DFT results

* bare (111)-oriented rhodium surface, surface Rh atom (bonded to H and 9 Rh; level with the adsorbate-free surface's top heavy atom; one of 4 alike) beside reacted PH3 (split into HP (on Rh) and 2 × H (on Rh)), surface coverage 1.01 nm⁻²: RPBE ΔSCF on r2SCAN+rVV10 geometries (remark: its lab check passed, but had no case like this; other products may be lower) Rh 3d5/2 core-level binding energy relative to EF (calibrated against one experimental peak) 306.81 eV, binding energy offset of the rhodium 3d5/2 photoemission peak from the substrate's own peak -0.41 eV
* the aqueous reaction Si(OH)3(NHBH2) + H3PO4 → BH2(NH2) + Si(OH)3(OP(O)(OH)2), undissociated molecules at 1 mol/L in pure water, no explicit solvent: ωB97M-V/C-PCM//B3LYP-D4 (remark: checked against only a few measurements) ΔG_rxn at 25 °C -55.8 kJ/mol
* reaction of Al(CH3CH(CH2)CH3)2* with TaI5* to form Al(CH3CH(CH2)CH3)2I* and TaI4* on Al-terminated Al3Ta(110): harmonic transition-state theory on rev-vdW-DF2 (remark: this method missed its lab check on barriers; close to its periodic image, so may depend on the cell's size; a lower minimum lies just before the saddle) log10(kf/s⁻¹) at 200 °C, per site at unit coverages 13.0, log10(kf/s⁻¹) at 300 °C, per site at unit coverages 13.1, log10(kf/s⁻¹) at 400 °C, per site at unit coverages 13.0
* α-cristobalite SiO2(101) surface with 2.4 OSi(CH3)3 and 2.4 OH groups per nm², O atom (in C5H2F6O2; bonded to C, and to Si of the surface; accepting an H bond from O) of reacted hexafluoroacetylacetone (enol) (turned into C6H5F6O2 (with CH3 from the slab, on Si)), surface coverage 0.61 nm⁻²: r2SCAN ΔSCF on r2SCAN+rVV10 geometries (remark: its lab check passed, but had no case like this; one of several forms of this termination; other products may be lower) BE(O 1s) relative to E_vac of the surface prior to adsorption (single-line experimental calibration) 537.37 eV, binding energy offset of the oxygen 1s photoemission peak from the substrate's own peak 0.10 eV, O 1s core-level shift excluding final-state screening, relative to the same line of the substrate 0.38 eV, O 1s final-state shift vs. the substrate line -0.28 eV